DFT results

crystal & system & theory & remark & segregation energy from its most stable site in bulk Rh (negative if bound) (most stable site) [eV] \\
\hline
B at the coherent twin boundary of a Σ3 (111)[1-10] symmetric tilt bicrystal of fcc Rh & 1.33 solute atoms/nm² & DFT-PBEsol & the same calculation in r2SCAN missed its lab check; the solute's site lies off the boundary plane & 0.00 \\